[DFT-LDA] Ga4FeCoO8 (space group F-43m, No. 216), under 9 GPa pressure (remark: doubtful): mean density of states in a window of roughly ±0.4 eV centred on E_F = 0.407 states/eV per atom, spin polarisation of the electronic states near the Fermi level = -99.75 %
[GGA-PBEsol] PdLu4Ge8 (space group Pmm2, No. 25): mean density of states in a window of roughly ±0.4 eV centred on E_F = 0.351 states/eV per atom
[GGA-PBE] ordered Hf0.5Zr0.5As2 (space group Pmn21, No. 31): mean density of states in a window of roughly ±0.4 eV centred on E_F = 0.169 states/eV per atom
[GGA-PBEsol] Bi2NiFe (space group Cmmm, No. 65), +2.4% axial strain along [100] at fixed cross-section: mean density of states in a window of roughly ±0.4 eV centred on E_F = 0.872 states/eV per atom, spin polarisation of the electronic states near the Fermi level = -32.74 %, maximum spin magnetic moment on a single atom = 2.445 Bohr magnetons, E(ε) − E(0) = 4.646 meV per atom, tension-positive uniaxial stress = 3.171 GPa
[GGA-PBE] ReTi2WS8 (space group P-6m2, No. 187), +0.8% isotropic strain within the (0001) plane (remark: doubtful: the average over energy may be far from the value at the Fermi level itself, and can even change the other way): mean density of states in a window of roughly ±0.4 eV centred on E_F = 0.364 states/eV per atom, spin polarisation of the electronic states near the Fermi level = 8.80 %
[GGA-PBE] Ni2ZnGa (space group Pmm2), +1.5% uniaxial strain along [001]: mean density of states in a window of roughly ±0.4 eV centred on E_F = 0.521 states/eV per atom, E(ε) − E(0) = -0.017 meV per atom, tension-positive uniaxial stress = 0.135 GPa
[DFT-LDA] AgCuMn2As2 (space group Pm), +0.75% uniaxial strain along [100]: mean density of states in a window of roughly ±0.4 eV centred on E_F = 0.429 states/eV per atom, maximum spin magnetic moment on a single atom = 3.776 Bohr magnetons
[GFN1-xTB (tight binding)] TaMo2NbS8 (space group P-6m2, No. 187), under 2 GPa pressure: mean density of states in a window of roughly ±0.4 eV centred on E_F = 0.441 states/eV per atom
[GGA-PBE] ordered Ta0.5Nb0.5N (space group C2, No. 5), -0.5% isotropic strain within the (010) plane: mean density of states in a window of roughly ±0.4 eV centred on E_F = 0.128 states/eV per atom, E(ε) − E(0) = 1.118 meV per atom, avg. in-plane stress (+ = tension) = -3.062 GPa
[PBE+D3(BJ)] WMo2ReSe8 (space group P-6m2): mean density of states in a window of roughly ±0.4 eV centred on E_F = 0.257 states/eV per atom
[optB86b-vdW] Sn6SSe3Te2 (space group C2/m), on the lattice of Ge6SSe3Te2: mean density of states in a window of roughly ±0.4 eV centred on E_F = 0.165 states/eV per atom
[AM05] nickel (space group Fm-3m, No. 225), spin-paired calculation (remark: doubtful: the average over energy may be far from the value at the Fermi level itself, and can even change the other way): mean density of states in a window of roughly ±0.4 eV centred on E_F = 2.105 states/eV per atom